First-principles data

| compound | space group | functional | result |
|---|---|---|---|
| InTa2F11 | Ibam | r2SCAN | average Bader volume per In atom 29.4 Å^3; average Bader volume per Ta atom 8.8 Å^3; average Bader volume per F atom 15.1 Å^3 |
| orthorhombic Y2Fe3Rh2B4 | Fmmm | r2SCAN | atomic volume 12 Å3/atom |
| monoclinic C12H10CuN2O6 | Cc | r2SCAN+rVV10 | atomic volume 9 Å3/atom |
| BaCa3Rh | P1 | r2SCAN | shortest Ca–Rh distance 2.77 Å; shortest Ba–Rh distance 2.94 Å |